Calculated properties

a-SiO2 (4.1 Si-CH3/nm²), C atom (in CH2O2; bonded to H and 2 O, and to C of the surface) of reacted HCOOH (turned into C2H5O2 (with CH3 from the slab, on Si)), coverage 0.69 per nm² / PBEsol ΔSCF on r2SCAN+rVV10 geometries (remark: its lab check passed, but had no case like this; one small patch, and a learned potential made the glass; other products may be lower) / core-level C 1s binding energy (from the vacuum level of the adsorbate-free surface, calibrated to one measured line): 293.16 eV